Formula	Case	Theory	Remark	Quadrupole coupling C_Q of ⁷¹Ga [MHz]
amorphous InGaZnO4 (cooled at 3 K/ps)	Ga atom (bonded to 4 O; 2.68 Å from the defect) at an O vacancy holding two H (charge +2; as one H on metal and a hydroxyl; the missing O was bonded to 3 In and 1 Zn; nearest metals In at 2.1 Å, In at 2.1 Å, In at 2.6 Å, Zn at 2.7 Å and Ga at 3.2 Å)	LAK on r2SCAN geometries	such values missed their lab check; a learned potential made the glass	19.4